Compound, Space group, Case, Theory, Cell volume per atom [Å^3/atom]
H8P2ClF, F-43m, -, vdW-DF3-opt1, 10.6
AuGa2PSe2, I-4m2, -, DFT-PBEsol, 22.8
CsRbPtH4, I-4m2, -, DFT-r2SCAN, 22.7
lithium hexahydridoplatinate(IV) (Li2PtH6), Fm-3m, +2% uniaxial strain along [110], MACE-MPA-0+D3(BJ) (machine-learned potential), 8.2